According to DFT (r2SCAN), V₂IrN (space group R3m, no. 160) has a mean interband ε2 from 800 to 2500 nm of 54.